Computed values

1. KGeF3 in P21/m, monoclinic: mBJ (remark: doubtful) directionally averaged hole effective mass (harmonic mean) 3.073 m0
2. Rb2PbCd2Te4 in C2/m: DFT-PBEsol directionally averaged hole effective mass (harmonic mean) 0.619 m0, Hill-averaged shear modulus GH 11.45 GPa, Young's modulus (Voigt–Reuss–Hill average) 29.01 GPa, VRH Poisson's ratio 0.267, speed of sound (longitudinal, polycrystalline) 2.504 km s⁻¹
3. Al6P4AsSb in P3m1: DFT (r2SCAN) directionally averaged hole effective mass (harmonic mean) 0.293 m0
4. zinc gallium bismuth oxide Zn2GaBiO6 in R3, rhombohedral: rSCAN directionally averaged hole effective mass (harmonic mean) 2.352 m0